Simulation summary

r²SCAN gives a Zn atom (bonded to 5 O; to 4 O without the defect; 3.81 Å from the defect) at interstitial H (charge -1; as H on metal; nearest metals Ga at 1.6 Å, Ga at 2.2 Å, In at 2.2 Å, Ga at 2.8 Å and Zn at 3.0 Å) in a-InGaZnO4 obtained at a quenching rate of 270 K ps⁻¹ (remark: not checked against measurements; a learned potential made the glass; usually not the lowest form at this charge; without the cell's charged background, about 0.2 eV higher per unit of positive charge; with the core hole its sign may differ) an initial-state chemical shift of the Zn 1s binding energy from its mean in the defect-free film of 0.14 eV and an initial-state Zn 1s core-level binding energy shift relative to the same atom in the defect-free structure of -0.09 eV.
ωB97M-V//ωB97X-D3(BJ) predicts that the gas-phase dissociation GaBr3(NCMe)⁺ → GaBr2(NCMe)⁺ + Br (NCMe: acetonitrile) (remark: not checked against measurements) has a ΔE of dissociation at 0 K of 0.75 eV.
transition-state theory on rev-vdW-DF2//r2SCAN+rVV10 gives the reaction Ge-H* + Hf(NMe2)4 → Ge-Hf(NMe2)3* + HNMe2 (ligand exchange on a hydrogen-ended surface) on Ge(100)-(2×1)-H with singly H-terminated dimer atoms (surface cell area 1.28 nm²) (remark: not checked against measurements) a lg(k/s⁻¹), adsorbed state → TS, at 100 °C of 10.1, a lg(k/s⁻¹), adsorbed state → TS, at 200 °C of 10.6, a lg(k/s⁻¹), adsorbed state → TS, at 300 °C of 11.0 and a lg(k/s⁻¹), adsorbed state → TS, at 400 °C of 11.3.
r2SCAN+rVV10//rev-vdW-DF2 predicts that the reaction SiHF2* → SiF2* + H* on Si-terminated CoSi2(111) (remark: not checked against measurements) has a ΔrE for separately adsorbed species of -0.32 eV.
ωB97M-V/SMD//B3LYP-D4 gives Si–O bond cleavage in the silicon oxynitride cluster model Si(NHSiH3)(OSiH3)(OH)-OSiH3 by H3PO4 in aqueous solution (3 extra explicit H2O, [etchant] = 1 M, associative pathway) (remark: this method missed its lab check) a ΔG of the reactant complex vs. separated reactants (25 °C) of 35.8 kJ/mol, a Gibbs free energy of the first intermediate (adduct) relative to the separated reactants at 25 °C of 1.6 kJ/mol, a G(INT2, adduct) − G(separated reactants) at 25 °C of 58.8 kJ/mol, a ΔG‡ for Si-O bond cleavage via TS3 measured from the separated reactants at 25 °C of 65.9 kJ/mol and a product-complex free energy at 25 °C, referenced to the free reactants of 27.0 kJ/mol.
rev-vdW-DF2 predicts that cyclo[CH(SiCl)CHCHCHCH] adsorbed on Mo/Si-terminated tetragonal MoSi2(110) has a minimum adsorbate–surface Si–Mo distance of 2.40 Å, a shortest Si(adsorbate)–Si(surface) bond length of 2.65 Å, a minimum adsorbate–surface C–Mo distance of 2.34 Å, a minimum adsorbate–surface C–Si distance of 1.95 Å, a d(Cl–Si) in the adsorbate of 2.11 Å and a d(Si–C) in the adsorbate of 1.93 Å.
HSE06 on r2SCAN geometries gives an In atom (bonded to 6 O at 2.11 to 2.32 Å) in amorphous In-Ga-Zn-O (In:Ga:Zn = 4:1:1) (sample 4, generated by quenching, no defect introduced) (remark: such values missed their lab check, which had only other elements; a learned potential made the glass) an indium-115 quadrupolar coupling C_Q of -230 MHz.
DFT-LDA gives anatase TiO2 with 1 Hf for Ti in 8 formula units ((101) film at -2% biaxial strain, space group Cm, the ideal anatase cell's axes) (remark: the same calculation in r2SCAN+rVV10 missed its lab check; r2SCAN+rVV10 missed a lab check of how strain shifts anatase's soft mode) a wavenumber of the soft transverse optical phonon polarised along a of 104 1/cm, a soft-mode frequency ωs in the b direction of 265 1/cm, an ω_soft (E ∥ c) of 314 1/cm, a soft-mode fraction of the ionic dielectric constant along a of 0.12, a fraction of the b-axis ionic permittivity due to the soft mode of 0.46 and a Δε_soft/ε_ion along c of 0.25.
optB86b-vdW predicts that a 5-layer stack of H-MoTe2 in AbA BcB AbA BcB AbA stacking (sites lettered from the bottom, anions in capitals) (remark: not checked against measurements) has a ΔV (electrostatic potential averaged over atomic sites, layer 2 − layer 1, counted from the bottom) of -42.5 mV, a ΔV (electrostatic potential averaged over atomic sites, layer 3 − layer 2, counted from the bottom) of 49.6 mV, a ΔV (electrostatic potential averaged over atomic sites, layer 4 − layer 3, counted from the bottom) of -49.6 mV and a ΔV (electrostatic potential averaged over atomic sites, layer 5 − layer 4, counted from the bottom) of 42.5 mV.
ωB97X-D3(BJ) predicts that gaseous B(NH2)3⁺ (doublet, cation of: triaminoborane) has a ZPE correction of 2.253 eV.
B2GP-PLYP-D3(BJ)//ωB97X-D3(BJ) predicts that the gas-phase dissociative electron attachment e⁻ + MnCp(NH2) → MnCp + NH2⁻ (remark: not checked against measurements) has an Eth (thermochemical, 0 K) of 2.60 eV.
HSE06-D3(BJ)//r2SCAN+rVV10 with a ωB97M-V cluster correction predicts that the etch step F(g) → F (on the site's own Si), with the surface's Si-Si parted (the first reaction of F• near the Si-Ge back bond of (*Ge)(*Si)SiF2; once the site has reacted with 1 F2) on Si0.5Ge0.5(100)-(2×1), with one F on each dimer atom (at a site where one Si atom starts bonded to F at 1.59, F at 1.59, Si at 2.34, Ge at 2.38 Å, 1.22 nm² cell) (remark: not checked against measurements; one random arrangement of the alloy) has an energy of reaction, separated reactants to product of -3.93 eV.
ωB97M-V/SMD//B3LYP-D4 gives peracetic acid-mediated oxidation of the Si–H bond of Si(GeH3)2F-H (a molecular model of SiGe) in water (multistep oxidation in 1 M etchant with 3 extra explicit solvent waters) (remark: this method missed its lab check) a gas-phase electronic contribution to ΔG‡ at 25 °C of 67.3 kJ/mol, a ΔΔG‡_solv (continuum model, 25 °C) of -26.0 kJ/mol, a ZPE correction to the activation free energy at 25 °C of -2.1 kJ/mol, a thermal enthalpy term in the activation free energy at 25 °C of 1.0 kJ/mol and an entropy term (-TΔS) of the free energy barrier at 25 °C of 51.9 kJ/mol.
a collision-limit estimate on CCSD(T)//PBE0-D3(BJ) with Lindemann falloff predicts that the gas-phase reaction CoCp2 → CoCp + Cp (remark: not checked against measurements; a large T1 diagnostic; a ground state's spin is unsure) has a log10 of the upper-bound rate coefficient in s⁻¹ (300 °C, 100 Pa N2 buffer gas) of -18.1.
scalar-relativistic r2SCAN gives the molybdenum–iodine neutral-atom pair in isolation (spin treatment: unrestricted, state: lowest found) a S² expectation value at an internuclear distance of 0.8 Å of 0.76, a S² expectation value at an internuclear distance of 0.9 Å of 3.76, a S² expectation value at an internuclear distance of 1 Å of 3.76, a S² expectation value at an internuclear distance of 1.1 Å of 3.76, a S² expectation value at an internuclear distance of 1.2 Å of 3.76 and a S² expectation value at an internuclear distance of 1.3 Å of 0.76.
transition-state theory on PBE0-D3(BJ) gives the gas-phase reaction SbI3 + H2O → SbI2(OH) + HI (remark: not checked against measurements; the saddle lies below the separated products; the barrier from the reactants' complex may be much higher) a log10 k_eff (s⁻¹) per molecule at 100 Pa co-reactant pressure and 200 °C of -4.2, a log10 k_eff (s⁻¹) per molecule at 100 Pa co-reactant pressure and 300 °C of -2.9 and a log10 k_eff (s⁻¹) per molecule at 100 Pa co-reactant pressure and 400 °C of -2.0.
r2SCAN-D4//ωB97X-D3(BJ) gives the removal of one chlorine atom from an isolated TiCl3(NSi2H6) molecule to leave TiCl2(NSi2H6) (remark: not checked against measurements) a dissociation energy at 0 K of 4.33 eV.
RPBE + defect scattering theory gives H at an interstitial site in niobium disilicide (NbSi2) [P6_222] (remark: not checked against measurements) an isotropic average of the dilute-limit defect resistivity per at.% of 3.11 μΩ cm per at.%.
PW6B95-D3(BJ)//ωB97X-D3(BJ) gives the vapor-phase conversion of Hf(CH3O)4 and Si2H6 into HfH(CH3O)3 and CH3OSiH2SiH3 by exchange of ligands (remark: not checked against measurements) a ΔrH(298 K) of 82.9 kJ/mol.
optB88-vdW//rev-vdW-DF2 gives Ni(iPr-dad) adsorbed on Al/Ni-terminated NiAl(110) (iPr-dad: 1,4-diisopropyl-1,4-diazabutadiene) (remark: the same calculation in rev-vdW-DF2 missed its lab check) an energy of formation from Ni(s), CH4(g), NH3(g) and H2(g) of 6.59 eV.
rev-vdW-DF2//r2SCAN+rVV10 predicts that a neutral Sb atom on Ge's site in Cl-passivated Ge(001)-(2×1) (surface cell area 1.28 nm²) (remark: r2SCAN+rVV10 missed its lab check) has a segregation energy from the ninth atomic layer to the top atomic layer, with that site's Cl gone to the gas as ½ Cl2 (negative if favourable) of 0.22 eV.
r2SCAN+rVV10 gives MoO2Cl2 adsorbed on a full inhibitor layer of butylphosphonic acid (bound by BuPO3H2 → PC4H10O3* + ½ H2; 5.9 per nm²), less one molecule per cell, on Mo(110) (clean surface) (1.54 nm² surface unit cell) (remark: not checked against measurements; the adsorbed precursor has a lower state, perhaps behind a barrier; the adsorbed precursor is ionized, so this holds only at about one per cell; the reference layer relaxed to a lower form) an adsorption energy for molecular (undissociated) adsorption, negative if favourable of -1.17 eV.
PBEsol on r2SCAN+rVV10 geometries predicts that a freestanding ZrO2 membrane with (110) faces and 6 cation layers, derived from the tetragonal P42/nmc polymorph (indexed with a = 3.6 Å, b = 3.6 Å, c = 5.2 Å, coverage of 4 H2O per 26 Å² on each surface) (remark: the same calculation in r2SCAN+rVV10 missed its lab check) has a surface formation energy (mean of both faces, relative to the crystal and free H2O at 0 K) of -1.2 J/m² and an adsorption energy per H2O relative to the bare film (negative if favorable) of -1.230 eV.
DFT-LDA gives a 5-layer stack of MoS2 in AbA BcB AbA BaB CbC stacking (site order: bottom to top, uppercase = anion) (remark: not checked against measurements) a vdW gap d_vdW between layers 1 and 2 from the bottom (atomic plane to atomic plane) of 2.893 Å, a vdW gap d_vdW between layers 2 and 3 from the bottom (atomic plane to atomic plane) of 2.897 Å, a vdW gap d_vdW between layers 3 and 4 from the bottom (atomic plane to atomic plane) of 2.927 Å and a vdW gap d_vdW between layers 4 and 5 from the bottom (atomic plane to atomic plane) of 2.893 Å.
HSE gives tetragonal (P42/nmc) Hf0.5Zr0.5O2:Mg with Mg at a cation-site fraction of 9.38% and compensating V_O at an O-site fraction of 4.69% (zero stress, one Zr15Hf14Mg3O61 special quasirandom structure (SQS)) (remark: not checked against measurements) a smallest pseudocubic lattice constant of 5.064 Å, a pseudocubic lattice parameter bpc, with apc ≤ bpc ≤ cpc of 5.065 Å and a long-axis lattice parameter of the pseudocubic cell of 5.121 Å.
r2SCAN+rVV10 predicts that the short-circuited ZrB2(0001)/Pca2_1-HfO2(001)/ZrB2(0001) heterostructure with each electrode terminated by its B plane (8 cation layers in the film, ZrB2 (AlB2 prototype) strained to the film's in-plane lattice, sharp-interface monodomain model, P defined with respect to cubic fluorite, layers indexed from tail to head of P) (remark: not checked against measurements) has a mean cation Bader charge q_Bader in cation plane 7 of 2.66 e and a mean cation Bader charge q_Bader in cation plane 8 of 2.47 e.
rev-vdW-DF2 predicts that an ordered monolayer of the thiol C11H24OS (R-SH → RS* + H*, R = 11-hydroxyundecyl, H* on a surface anion) on clean α-Al2O3(0001) surface (2-molecule cell, 3.41 molecules/nm²) (remark: this kind of calculation missed its lab check; such changes were mostly too negative) has a coating-induced vacuum level shift without band bending of 1.05 eV.
rev-vdW-DF2 predicts that an ordered monolayer of the thiol C18H38S (R-SH → RS* + ½ H2, R = octadecyl) on adsorbate-free Cu(100) surface (1-molecule cell, 3.94 molecules/nm²) (remark: not checked against measurements; without the metal adatoms that real thiolates bind) has a monolayer formation energy per molecule from the uncoated substrate and the vapor (negative values favorable) of -2.91 eV and an area-normalised energy of reaction between the uncoated substrate and the vapour (negative when exothermic) of -11.5 eV/nm².
r2SCAN on HSE06 geometries predicts that a defect pair of a Mg-for-Si substitution and a N-for-O substitution in alpha-quartz silica [P3_221] (charge +1, spin 1, about C1 symmetry, nucleus: N with 1 O at 1.25 Å and 1 Si at 1.93 Å, part of the defect and with the most spin) has a ¹⁴N quadrupole coupling constant e²qQ/h of 3.06 MHz and an atomic spin population (Voronoi partitioning) of 1.359 electrons.
PBEsol on r2SCAN+rVV10 geometries gives a free-standing (110) film of 10 cation layers cut from zinc blende (F-43m) AlN (indexed on a 4.4 × 4.4 × 4.4 Å cell, 2×2 cell, with 3 H2O taken up on each face per 54 Å² cell) (remark: not checked against measurements; sensitive to the arrangement of H) a magnitude of the vacuum potential step across the slab of 0.00 eV.
HSE06 on r2SCAN+rVV10 geometries predicts that α-PbO2-type TiO2 with 1 B for Ti and 1 Ta for Ti in 8 formula units (lowest arrangement found, stress-free) (remark: the same calculation in r2SCAN+rVV10 missed its lab check; these methods wrongly put other TiO2 phases below rutile; the α-PbO2-type cell's phonons weren't tested) has a relative phase energy E − E(rutile) of 18.5 meV per formula unit.
r²SCAN gives ScFeB4 [Pbam] (r2SCAN-relaxed structure, c < a < b) a ballistic conductance per unit area across the (001) plane of 0.286 ×10¹⁵ S/m², a ballistic conductance per unit area across the (100) plane of 0.307 ×10¹⁵ S/m², a ballistic conductance per unit area across the (010) plane of 0.328 ×10¹⁵ S/m², a ballistic conductance per unit area across the (110) plane of 0.311 ×10¹⁵ S/m², a ballistic conductance per unit area across the (101) plane of 0.297 ×10¹⁵ S/m² and a ballistic conductance per unit area across the (011) plane of 0.290 ×10¹⁵ S/m².